Q: What does r2SCAN give for triclinic AsIn2O5 (P-1)?
A: The formation energy is -1.60 eV/atom.

Task: estimate the r2SCAN result for monoclinic RhRu5Ta6 (C2/m).
Answer: unscreened plasma energy of free electrons 3.60 eV, least unscreened plasma energy over polarisations 3.20 eV, lowest plasmon 10.69 eV, sunlight absorbed by an opaque piece 42 %, daylight through a 10 nm film 14 % and width of hyperbolic range 0.00 eV

Task: estimate the r2SCAN+rVV10 result for Ba4PI2Br (P2/m).
Answer: states at the Fermi level 0.42 per eV per atom

Q: What does HSE06 give for tetragonal FeO6TaZr (P42nm)?
A: The sizes of the largest moments within atomic spheres (Fe) is 4.09 μB.

Task: estimate the r2SCAN+SOC result for TlScMo2O8 (P-3m1).
Answer: r2SCAN gap with the coupling 3.90 eV

Q: What does HSE06 give for monoclinic C6H15CdN9O3 (Cc)?
A: The computed least direct gap is 5.99 eV and the computed band gap with spin-orbit coupling is 5.97 eV.

Q: What does r2SCAN give for LaZrNi10 (Pmmm)?
A: The resistivity times mean free path along worst axis is 20.1 ×10⁻¹⁶ Ω m² and the spin polarisation of current is 13 %.

Task: estimate the r2SCAN+rVV10 result for Tl3La3US8 (R-3m).
Answer: energy above hull 65 meV/atom, cohesive energy 5.08 eV/atom, density 5.58 g/cm³ and formation energy with spin-orbit coupling -1.694 eV/atom

Q: What does HSE06 give for orthorhombic As2La3Sb (Immm)?
A: The computed band gap is 0.00 eV.

Q: What does r2SCAN+U+rVV10 give for monoclinic WF5 (tungsten pentafluoride) (C2/c)?
A: The elastic constant (C44) is 2.7 GPa, the elastic constant (C55) is 22.1 GPa, the elastic constant (C66) is 11.4 GPa, the elastic constant (C15) is 4.0 GPa, the elastic constant (C25) is 0.5 GPa and the elastic constant (C35) is 21.8 GPa.

Task: estimate the r2SCAN result for tetragonal CeF8Li2Sr (I-4).
Answer: electrons per atom (filled shells, Ce 5d) 1.1, band centre from the valence band top (filled shells, Ce 5d) -2.14 eV, electrons per atom (filled shells, Ce 4f) 0.7, band centre from the valence band top (filled shells, Ce 4f) -1.14 eV, electrons per atom (filled shells, F 2p) 5.6 and band centre from the valence band top (filled shells, F 2p) -1.05 eV

Q: What does r2SCAN give for Nb3CoAl2C (Fd-3m)?
A: The field gradient Vzz (C) is -0.42 ×10²¹ V/m² and the field gradient's asymmetry (C) is 0.00.